First-principles data

| Formula | Space group | Method | Average nearest-neighbor distance at the 12-coordinate Nb site [Å] |
|---|---|---|---|
| TiNbNiAl5 | P2 | r2SCAN | 2.779 |
| Nb2MoAl7Co | Cm | r2SCAN | 2.796 |